Formula & Space group & Functional & Bulk modulus B$_0$ [GPa] & observed \\
\hline
Be$_4$O$_7$SnSr & P6$_3$mc, No. 186 & r2SCAN+rVV10 & 200 & - \\
BaCa$_2$Ru$_4$Si$_4$ & I4mm, No. 107 & DFT-r2SCAN & 38 & - \\
AlTaW$_2$ & P4/nmm, No. 129 & DFT-r2SCAN & 215 & - \\
Hf$_3$N$_4$ (hafnium(IV) nitride) & Cmcm, No. 63 & DFT-r2SCAN & 250 & Hf3N4 (cubic Th3P4 type, I-43d): bulk modulus = 250 GPa (approximate, preliminary, pressure derivative fixed at 4) \\
Na4Hf3Ti9N16 & Pm & DFT-r2SCAN & 175 & - \\
TiVC2 & P63/mmc & DFT-r2SCAN & 281 & - \\
Ba$_2$MnO$_3$ & Pnma, No. 62 & r2SCAN+U & 75 & - \\
La$_3$Tl & Pm$\bar{3}$m, No. 221 & DFT-r2SCAN & 36 & - \\
As$_3$Be$_2$Ge$_2$Sb & C2, No. 5 & DFT-r2SCAN & 71 & - \\
LiFeB2O5 & P-1 & r2SCAN+U & 104 & - \\
TeO3 & R-3c & DFT-r2SCAN & 112 & - \\
GaHfO$_3$ & P$\bar{3}$1m, No. 162 & DFT-r2SCAN & 122 & - \\
BiBr$_4$Fe & P4/nnc, No. 126 & DFT-r2SCAN & 7 & - \\
N$_8$Ta$_3$Ti$_5$ & Im$\bar{3}$m, No. 229 & DFT-r2SCAN & 303 & - \\
AsS$_3$Sb & P2$_1$/c, No. 14 & r2SCAN+rVV10 & 20 & - \\
O$_{30}$PoW$_9$ & P$\bar{1}$, No. 2 & r2SCAN+U & 53 & - \\
O$_{12}$Sn$_4$TiZr$_3$ & P1, No. 1 & DFT-r2SCAN & 55 & - \\
MnF$_2$ (manganese(II) fluoride) & Fm$\bar{3}$m, No. 225 & DFT-r2SCAN & 118 & MnF2 (P42/mnm): bulk modulus = 86 GPa \\
NiTeO$_3$ (nickel tellurite) & Pbca, No. 61 & r2SCAN+U & 67 & - \\
HfN$_3$Y$_2$ & Immm, No. 71 & DFT-r2SCAN & 203 & - \\
Cu$_4$O$_5$ & C2, No. 5 & r2SCAN+U+rVV10 & 126 & - \\
CdSc$_2$Se$_4$ & Fd$\bar{3}$m, No. 227 & r2SCAN+rVV10 & 67 & - \\
AuRhSn$_2$ & P$\bar{3}$m1, No. 164 & DFT-r2SCAN & 119 & - \\
As$_2$Ca$_6$CsKSi$_2$ & R3m, No. 160 & DFT-r2SCAN & 21 & - \\